Simulation summary

crystal, space group, functional, magnetic moment [μB/atom]
LaHCl₂, P6₃/mmc, r²SCAN+rVV10, 0.0